Within r2SCAN+rVV10, Na in an interstitial position (Na_i) in monoclinic As2Se3 [P2_1/c] is found to have a nearest-neighbour Na–Se distance, charge state +1 of 2.79 Å.

Within HSE06, Na in an interstitial position (Na_i) in GeAsSe [Pnna] (remark: this charge state isn't settled) is found to have a nearest-neighbour Na–Se distance, charge state -1 of 2.74 Å.

Within HSE06, Na on the Mo site (NaMo) in 2H-MoSe2 (remark: this charge state isn't settled) is found to have a nearest-neighbour Na–Se distance, charge state -5 of 2.65 Å and a Na displacement from the ideal lattice site, charge state -5 of 0.02 Å.